We ran HSE06 (relaxed in HSE06) + transition-state theory with r²SCAN prefactors on hydrogen interstitial (H_i) in a-InGaZnO₄ quenched at a rate of 270 K/ps (simulation cell of 168 atoms, sample ID 5) (remark: a learned potential made the glass; the activation energy is too high, to judge by measurements) and found that its activation energy of the defect's diffusivity (charge +1, 100 to 400 °C) is 0.88 eV and its log10 of the diffusivity's Arrhenius prefactor in cm²/s (charge +1, 100 to 400 °C) is -2.2.
When interstitial H in amorphous In2O3 (in cells of 150 atoms) (simulation cell of 150 atoms, sample ID 3) is calculated with r²SCAN + transition-state theory (remark: a learned potential made the glass; the activation energy is too high, to judge by measurements on In-Ga-Zn oxides), the activation energy of the defect's diffusivity (charge +1, 100 to 400 °C) is 1.13 eV and the log10 of the diffusivity's Arrhenius prefactor in cm²/s (charge +1, 100 to 400 °C) is -2.7.